rev-vdW-DF2 run on SiO2(101) (α-cristobalite, 4.9 single silanols/nm²), band of the symmetric Ru-C stretch of CH bonded to two C and Ru (one mode per cell) at the reacting site before the step O-Ru(C5H5)* + H2O + H2O → O-Ru(OH)* + CpH + H2O (earlier: RuCp2 binds at O-H and loses Cp as CpH), supercell cross-section 1.6 nm² (remark: such values missed their lab check in r2SCAN+rVV10; less sure, as it couples to atoms that were held) finished: harmonic wavenumber = 421 cm-1
r2SCAN+rVV10 run on amorphous HfO2 with a surface OH density of 6.7 nm⁻², band of the O-H stretch of OH bonded to two Hf (the lower in wavenumber of 2 such; one mode per cell) at the reacting site before the step O-H* + O-HfCl3* → (O)2HfCl2* + HCl (earlier: HfCl4 binds at O-H and loses Cl as HCl), supercell cross-section 1.2 nm² (remark: such values missed their lab check in r2SCAN+rVV10; one small patch, and a learned potential made the glass) finished: harmonic wavenumber = 3753 cm-1, anharmonic wavenumber (Morse estimate) = 3566 cm-1, harmonic wavenumber with D in place of H = 2730 cm-1
r2SCAN+rVV10 run on otherwise hydrogen-terminated Si(110) surface, band of the bend of SiH bonded to three Si (the higher in wavenumber of 2 such; 2 modes per cell) at the reacting site after the step Ge2H6(g) → GeH3* + GeH3* (at two bonded surface atoms (bare Si and bare Ge)), supercell cross-section 1.3 nm² (remark: the product may have lower forms) finished: harmonic wavenumber (intensity-weighted mean) = 654 cm-1, harmonic wavenumber with D in place of H = 480 cm-1
r2SCAN+rVV10 run on β-Si3N4(0001) with 6.0 NH2/nm² and 6.0 NH/nm², band of the Si-C stretch of CH3 bonded to Si (mixed with the symmetric Si-N stretch of NH bonded to two Si; one mode per cell) at the reacting site after the step N-H* + SiMe3Cl → N-SiMe3* + HCl, supercell cross-section 1.5 nm² (remark: such values missed their lab check in r2SCAN+rVV10; the product may have lower forms; less sure, as it couples to atoms that were held) finished: harmonic wavenumber = 704 cm-1